NbKTeO<sub>6</sub> (No. 76) / HSE06 / calculated minimum direct band gap: 3.79 eV
Gd<sub>2</sub>Ge<sub>2</sub>O<sub>7</sub> (No. 227) / HSE06 / formation energy from the elements: -2.62 eV/atom
AlOI (Pca21), N on O's site / a hydrogen-like model (on r2SCAN+rVV10's band mass) (remark: a hydrogen-like estimate) / dopant acceptor ionization energy E<sub>A</sub> − E<sub>V</sub>: 0.22 eV / ionisation energy of the defect's deepest level with respect to the closer band edge: 0.22 eV
GaZnCuSrSe<sub>2</sub>S<sub>2</sub> (No. 144) / r2SCAN / formation energy from the elements: -1.11 eV/atom
CaF2 (Pnma) / r2SCAN+rVV10 / formation energy from the elements: -4.26 eV/atom [measured: CaF2 (Fm-3m): formation enthalpy -1228 kJ/mol (298 K)]
Ir<sub>3</sub>BaO<sub>6</sub> (No. 63) / r2SCAN / formation energy from the elements: -1.23 eV/atom
Re<sub>7</sub>Zr<sub>2</sub>N<sub>14</sub> (No. 20) / r2SCAN / net spin moment: 0.00 μB per atom
Sn<sub>3</sub>Rh<sub>3</sub>MgRb<sub>3</sub>O<sub>14</sub> (No. 1) / r2SCAN / mass per unit volume: 4.92 g/cm³ / formation energy with respect to competing phases: 27 meV/atom / cohesive energy of the solid: 4.53 eV/atom
CoNiSn (P63/mmc) / r2SCAN / modulus of rigidity (G): 57 GPa / Young's modulus: 152 GPa
Cs2HgSiTe4 (P2/c) / r2SCAN+rVV10 / calculated band-gap energy: 1.30 eV
Fe2AlB2 (Cmmm), no spin / r2SCAN / mass per unit volume: 6.06 g/cm³ / cohesive energy of the solid: 5.23 eV/atom / DOS at the Fermi level: 0.624 per eV per atom
(110)-oriented Be<sub>31</sub>MgC<sub>16</sub> surface (No. 217) / r2SCAN+rVV10 / E<sub>surf</sub>: 2.19 J/m^2
(010)-oriented Be<sub>4</sub>PoTe<sub>3</sub> surface (No. 31) / r2SCAN+rVV10 / VBM depth below vacuum: 5.21 eV
inverse perovskite InLa<sub>3</sub>O / r2SCAN+rVV10 / mass per unit volume: 7.01 g/cm³ / formation energy with respect to competing phases: -75 meV/atom / cohesive energy of the solid: 5.26 eV/atom / DOS at the Fermi level: 0.52 per eV per atom
Bi<sub>4</sub>Sr<sub>3</sub>O<sub>9</sub> (No. 143) / HSE06 / calculated band-gap energy: 2.94 eV
Zn<sub>3</sub>Ni<sub>9</sub>MgTb<sub>2</sub>B<sub>3</sub> (No. 166) / r2SCAN (remark: 4f moments left out) / net spin moment: 0.00 μB per atom
AlRu<sub>2</sub>Sc (No. 225) / r2SCAN / net spin moment: 0.00 μB per atom
HoAlTeO6 (P312) / r2SCAN+rVV10 / interband spacing to the next-higher band at the electron band edge: 3.52 eV / minimum splitting between the top two valence bands near the VBM: 0.08 eV / minimum eigenvalue of the hole effective-mass tensor: 2.40 m0 / m<sub>h</sub>* along the heaviest direction: 6.57 m0 / magnitude of the exchange splitting of the valence band edge: 0.00 eV / energy separation between the highest and second-highest valence bands at the VBM k-point: 0.31 eV
Tl2VF4 (I4/mmm) / r2SCAN+U / volume per atom: 17.1 Å³/atom
(001)-oriented VNbO<sub>5</sub> surface (No. 85), slab: large / the study of adsorption in HSE06+D4 (starting from r2SCAN's structures) / HSE06+D4 adsorption energy of hydrogen: -0.62 eV
BiYO<sub>3</sub> (No. 161) / r2SCAN / modulus of rigidity (G): 27 GPa / Young's modulus: 68 GPa
Y2ScNbO7 (Imma) / r2SCAN / volume per atom: 12.6 Å³/atom
PbS<sub>3</sub> (No. 11) / r2SCAN+rVV10 / mass per unit volume: 4.95 g/cm³ / formation energy with respect to competing phases: 83 meV/atom / cohesive energy of the solid: 3.31 eV/atom
Zr<sub>2</sub>SrN<sub>3</sub> (No. 164) / r2SCAN / formation energy from the elements: -1.70 eV/atom
Nb<sub>16</sub>Sr<sub>6</sub>CsO<sub>32</sub> (No. 25) / r2SCAN / volume per atom: 14.4 Å³/atom
Be2GaGe2N5 (Cmc21) / HSE06 / calculated minimum direct band gap: 3.72 eV / calculated energy gap including spin-orbit interaction: 3.72 eV
TaAlBa<sub>2</sub>O<sub>6</sub> (No. 186) / HSE06 / formation energy from the elements: -3.08 eV/atom
TlCa2VRe2O12 (C2/c) / r2SCAN / volume per atom: 14.0 Å³/atom
Ir<sub>4</sub>SrGe<sub>4</sub> (No. 123) / r2SCAN / volume per atom: 20.1 Å³/atom
Ga<sub>2</sub>Fe<sub>2</sub>PaC (No. 123), elements: metals / r2SCAN / minimum anti-site pair energy: 2.08 eV
Zn<sub>5</sub>O<sub>4</sub>F<sub>2</sub> (No. 8) / r2SCAN / incompressibility: 69 GPa
(100)-oriented ZnRh<sub>2</sub>Fe surface (No. 139) / r2SCAN / workfunction: 4.71 eV